Calculated properties

crystal	space group	case	theory	remark	result	measured
HfMo2CrN4	P3m1	-	DFT (PBEsol)	-	total magnetic moment per atom 0.17 μ_B/atom	-
B1 CdO	-	-1% biaxial strain in the (001) plane	HSE06 hybrid DFT	doubtful	theoretical Eg (direct) 2.190 eV	CdO (Fm-3m): smallest direct gap = 2.22 eV (polycrystal, optical, degenerate n-type, annealed at 800 C, Burstein-shifted, photocurrent spectroscopy)
VCrMnGe	F-43m	-	DFT (PBEsol)	doubtful	K0 222 GPa	-
SrMg2Au2Si2	R-3m	-	PET-MAD-S 1.6 (machine-learned potential)	-	lowest optical phonon frequency at Γ (imaginary shown as negative) 46.21 cm^-1	-
Cu4As6N12O	I-43m	at 12 GPa	HSE06 hybrid DFT	-	largest local magnetic moment (spin contribution) 0.551 μB	-
Ge3S4Te2	P-3m1	-	DFT-LDA	doubtful: it includes the strain energy of another functional's geometry	enthalpy of formation -0.20 eV/atom	-
Fe2S3	P-31c	-	BLYP	doubtful: it includes the strain energy of another functional's geometry	E − E(C2/m) -75.83 meV/atom	-
EuAg	Pnma	-	HSE12s	-	total magnetic moment per atom 3.65 μ_B/atom	-
Zr27O49	P3m1	-	HSE12	-	theoretical band gap 0.69 eV	-
LaNa2BiS4	P-1	-2% uniaxial strain along [001]	HSE06 hybrid DFT	-	theoretical band gap 3.12 eV	-
Re2WS4Te2	P3m1	-	optB88-vdW	-	density of states within about 0.2 eV of the Fermi energy 0.435 states/eV per atom	-
CuVF6	R-3	-	PET-MAD-S 1.6+D3(BJ) (machine-learned potential)	-	lowest optical phonon frequency at Γ (imaginary shown as negative) 116.6 cm^-1	-